formula	system	theory	remark	gas-phase electronic term ΔE‡_gas of the Gibbs energy of activation at 25 °C [kJ/mol]	solvation part of ΔG_act (continuum model, T = 25 °C) [kJ/mol]	ZPE correction to the activation free energy at 25 °C [kJ/mol]	thermal enthalpy contribution to the Gibbs free energy of activation at 25 °C [kJ/mol]	−TΔS contribution to ΔG‡ at 25 °C [kJ/mol]
aqueous etching of the Si–O linkage of the cluster Si(OH)3-OC2H5, a model of deposited SiO2, by HF	3 further explicit waters, etchant at 1 mol/L, associative path	ωB97M-V/SMD//B3LYP-D4	this method missed its lab check	-23.4	19.8	12.9	-3.4	59.5